DFT results

1. tetragonal Al<sub>3</sub>PTe<sub>2</sub> (I4/mmm): DFT-HSE06 (remark: doubtful: it relaxed to a cell whose proportions differ from the given one's by over 8%) calculated E<sub>g</sub> 0.00 eV
2. cubic MgTiF<sub>6</sub> (Fm-3m), using the MgHfF<sub>6</sub> cell parameters: DFT-r2SCAN calculated E<sub>g</sub> 4.94 eV
3. Li3Pb (Fm-3m), at 3 GPa: HSEsol calculated E<sub>g</sub> 0.00 eV
4. monoclinic SrCaI<sub>4</sub> (P2/m): M05 calculated E<sub>g</sub> 5.62 eV
5. rhombohedral Pb<sub>3</sub>MgSe<sub>2</sub>Te<sub>2</sub> (R3m), biaxially strained by +1% in the (10-10) plane: DFT-HSE06 calculated E<sub>g</sub> 0.86 eV
6. tetragonal In<sub>2</sub>SnF<sub>4</sub> (I4/mmm), using the In<sub>2</sub>PbF<sub>4</sub> cell parameters: r2SCAN+rVV10 (remark: doubtful: a control may not isolate what it is meant to, or may not be quite as described) calculated E<sub>g</sub> 0.89 eV
7. SnGeSi6 (P-42m): r2SCANh calculated E<sub>g</sub> 0.74 eV
8. Zr3CdC (Pm-3m): DFT-HSE06 calculated E<sub>g</sub> 0.00 eV
9. rhombohedral Ga<sub>2</sub>PbBr<sub>6</sub> (R3), biaxially strained by -4.5% in the (0001) plane: mTASK calculated E<sub>g</sub> 4.35 eV
10. monoclinic IrSnTe (P2<sub>1</sub>/c), -4.5% biaxial strain parallel to (001), zero out-of-plane strain: HISS+SOC calculated E<sub>g</sub> 0.80 eV
11. tetragonal Be<sub>2</sub>SnGeAs<sub>4</sub> (I-4), +2% biaxial strain parallel to (001), zero out-of-plane strain: GLLB-SC calculated E<sub>g</sub> 1.15 eV
12. tetragonal InSb (P4/nmm): rVV10 calculated E<sub>g</sub> 0.00 eV; vs measured: InSb (ZnS type, F-43m): band gap 0.17 eV (298 K)
13. tetragonal Cs<sub>2</sub>KZrOBr<sub>5</sub> (I4mm): DFT-HSE06 calculated E<sub>g</sub> 4.08 eV
14. orthorhombic AlSbO<sub>4</sub> (Cmcm), using the AlAsO<sub>4</sub> cell parameters: DFT-r2SCAN calculated E<sub>g</sub> 2.11 eV
15. monoclinic AlGa<sub>2</sub>P<sub>2</sub>Sb (Cm): DFT-PBEsol (remark: doubtful: it relaxed to a cell whose proportions differ from the given one's by over 8%) calculated E<sub>g</sub> 0.74 eV
16. trigonal HgAsP (P3m1): HSE06+D3(BJ) calculated E<sub>g</sub> 0.26 eV
17. tetragonal HfSc<sub>3</sub>In<sub>4</sub> (I4/mmm): DFT-HSE06 calculated E<sub>g</sub> 0.00 eV
18. In4As3Bi (P-43m): revPBE0 calculated E<sub>g</sub> 0.45 eV
19. cubic Na<sub>4</sub>Ca<sub>4</sub>AsP<sub>3</sub> (P-43m): evGW0@r2SCAN calculated E<sub>g</sub> 2.91 eV
20. orthorhombic BaGa<sub>2</sub>Se<sub>2</sub>Te<sub>2</sub> (Cccm): PBE0 calculated E<sub>g</sub> 2.53 eV
21. monoclinic LiCuGa<sub>2</sub>Se<sub>2</sub>S<sub>2</sub> (C2), biaxially strained by -2.4% in the (010) plane: DD-RSH-CAM calculated E<sub>g</sub> 3.10 eV
22. monoclinic BiSbTe<sub>2</sub>Cl<sub>2</sub> (Pm): RS-DDH calculated E<sub>g</sub> 1.80 eV
23. Y2O2Te (I4/mmm): SCAN0 calculated E<sub>g</sub> 2.57 eV
24. LaZnPO (R-3m), -3% uniaxial strain along [11-20]: r2SCAN+D3(BJ) calculated E<sub>g</sub> 1.37 eV; vs measured: unstrained LaZnPO (phase not stated): optical gap 1.7 eV (direct allowed; weak absorption tail below 3 eV, assigned with bulk data and calculations, optical absorption)
25. Al3P2As (Imm2): DFT-HSE06 calculated E<sub>g</sub> 2.15 eV
26. TiW (Imma): LAK calculated E<sub>g</sub> 0.00 eV
27. BaPb2 (Pnma): r2SCAN+rVV10 calculated E<sub>g</sub> 0.00 eV
28. tetragonal Ni<sub>6</sub>SnAs (P4/mmm): rev-vdW-DF2 calculated E<sub>g</sub> 0.00 eV
29. monoclinic Ni<sub>5</sub>Ge (P2/m): DFT-HSE06 calculated E<sub>g</sub> 0.00 eV
30. monoclinic Cu<sub>3</sub>InGa<sub>2</sub>Te<sub>6</sub> (Cm): HSEsol calculated E<sub>g</sub> 0.00 eV
31. tetragonal Hg<sub>3</sub>WN<sub>4</sub> (I-42m): DFT-HSE06 calculated E<sub>g</sub> 0.74 eV
32. rhombohedral Al<sub>5</sub>As<sub>2</sub>Sb<sub>3</sub> (R3m): DFT (LDA) calculated E<sub>g</sub> 0.53 eV